Calculated properties

Formula  Space group  Theory  Remark  Result
NbMn2Si2  #139  r2SCAN  the magnetic order is undecided  magnetic moment 0.95 μB per atom
AgAuCl4  #14  rev-vdW-DF2  -  formation energy -0.48 eV per atom
HfBeBi  R-3m  r2SCAN  -  bulk modulus 41 GPa
Hf4Co2In4Sn  #10  r2SCAN  -  magnetic moment 0.00 μB per atom
Y3Au3Bi4  #220  r2SCAN  -  computed band gap 0.55 eV
Ca2Au9Zn8  #166  r2SCAN  -  formation energy -0.35 eV per atom
Sr2CaF6  #71  r2SCAN0  -  magnetic moment 0.00 μB per atom
N2S3O  #1  r2SCAN+D4  -  volume 19.3 Å³ per atom